DFT results

[r²SCAN] Fe4Ni, (10-11) film, ~8 Å slab cut parallel to {733} of the cubic parent structure, with Mn occupying the outermost Fe sites: theoretical bandgap energy = 0.0 eV